Computed values

ScC2 in P6/mmm, on the lattice of ScB2; DFT-PBE; density of states within about 0.2 eV of the Fermi energy 0.508 states/eV per atom; mean Fermi velocity ⟨vF⟩ 5.824 10⁵ m/s
InGaSbP3 in P3m1, on the lattice of InGaAlP3; DFT (r2SCAN); density of states within about 0.2 eV of the Fermi energy 0.502 states/eV per atom
TiTaCN in P4/mmm; DFT (LDA); density of states within about 0.2 eV of the Fermi energy 0.343 states/eV per atom; mean Fermi velocity ⟨vF⟩ 7.887 10⁵ m/s
L12 HfAl3; LAK (remark: doubtful); density of states within about 0.2 eV of the Fermi energy 0.441 states/eV per atom; mean Fermi velocity ⟨vF⟩ 7.961 10⁵ m/s
TaWC in P3m1, in the TaNbC lattice; DFT (r2SCAN); density of states within about 0.2 eV of the Fermi energy 0.355 states/eV per atom; mean Fermi velocity ⟨vF⟩ 6.627 10⁵ m/s; direction-averaged Drude plasma frequency 5.667 eV; Drude ħω_p (ab-plane component) 5.490 eV; Drude plasma energy ħω_p along the c axis 6.003 eV; ρ × λ (directional average) 11.06 10⁻¹⁶ Ω m²
NaTl-type LiZn in Fd-3m; DFT-PBEsol; density of states within about 0.2 eV of the Fermi energy 0.304 states/eV per atom; mean Fermi velocity ⟨vF⟩ 10.16 10⁵ m/s; direction-averaged Drude plasma frequency 7.939 eV; ρ × λ (directional average) 8.346 10⁻¹⁶ Ω m²
RuIrAgMo in P3m1; DFT (LDA); density of states within about 0.2 eV of the Fermi energy 0.735 states/eV per atom; mean Fermi velocity ⟨vF⟩ 4.886 10⁵ m/s
fluorite-type LaH2 in Fm-3m, -1.5% biaxial strain parallel to (001); WC; density of states within about 0.2 eV of the Fermi energy 0.316 states/eV per atom; mean Fermi velocity ⟨vF⟩ 5.108 10⁵ m/s
cubic Laves phase SrPd2; DFT-PBEsol; density of states within about 0.2 eV of the Fermi energy 0.486 states/eV per atom; direction-averaged Drude plasma frequency 2.990 eV; ρ × λ (directional average) 22.87 10⁻¹⁶ Ω m²
γ-TiCu, -3.6% (110) biaxial strain, out-of-plane dimension fixed; DFT-PBE; density of states within about 0.2 eV of the Fermi energy 0.570 states/eV per atom; mean Fermi velocity ⟨vF⟩ 3.994 10⁵ m/s; E_strain 43.85 meV/atom; mean in-plane stress σ∥ (positive = tensile) -13.87 GPa
IrSn in P6_3/mmc, in the AuSn lattice; revPBE; density of states within about 0.2 eV of the Fermi energy 0.876 states/eV per atom; mean Fermi velocity ⟨vF⟩ 3.884 10⁵ m/s; largest single-site spin moment (m_max) 0.000 μ_B
hcp Lu; DFT-PBE; density of states within about 0.2 eV of the Fermi energy 1.718 states/eV per atom; mean Fermi velocity ⟨vF⟩ 3.011 10⁵ m/s
HfTi2N3 in I4/mmm; DFT-PBE; density of states within about 0.2 eV of the Fermi energy 0.357 states/eV per atom
LaAl2Ga2 in P-3m1; DFT (r2SCAN); density of states within about 0.2 eV of the Fermi energy 0.447 states/eV per atom; direction-averaged Drude plasma frequency 4.429 eV; Drude ħω_p (ab-plane component) 4.397 eV; Drude plasma energy ħω_p along the c axis 4.492 eV; ρ × λ (directional average) 16.89 10⁻¹⁶ Ω m²; ρλ figure of merit for basal-plane transport 16.63 10⁻¹⁶ Ω m²
NaAlSi in P4/nmm; DFT-PBE; density of states within about 0.2 eV of the Fermi energy 0.133 states/eV per atom
B2 PdCu in Pm-3m; DFT (r2SCAN) (remark: doubtful); density of states within about 0.2 eV of the Fermi energy 0.573 states/eV per atom